First-principles data

Formula & Space group & System & Theory & Result \\
\hline
cubic Ti$_6$RuBi & Pm$\bar{3}$, #200 & at a pressure of 6 GPa & HSEsol+SOC & calculated energy band gap 0.0 eV \\
rhombohedral YAlB$_2$O$_6$ & R$\bar{3}$, #148 & - & WC & electron effective mass 1.35 m_0 \\
monoclinic ZrTiSe$_2$S$_2$ & P2/m, #10 & +1.5% (100) biaxial strain & HSE06+D3 & volume 23 Å³ per atom \\
rhombohedral Al$_4$P$_3$As & R3m, #160 & in the unit cell of Ga$_4$P$_3$As & HSE06 & calculated minimum direct band gap 2.998 eV; directional harmonic mean hole mass ⟨1/m$_h$*⟩⁻¹ 0.351 m_0 \\